Simulation summary

compound	symmetry	case	method	result
FeCl3 (ferric chloride)	-	atomically thin sheet	LDA+U	ionization potential 7.74 eV
CaCl2 (calcium chloride)	No. 136	at 1.5 GPa	GGA-PBEsol	mean electron mass 0.88 electron masses
AlGaN2	No. 156	-1% uniaxial strain along [1-100]	GLLB-SC	calculated band gap 4.14 eV
O2PdSr	No. 123	-	SevenNet-l3i5 (machine-learned potential)	energy of formation -1.60 eV per atom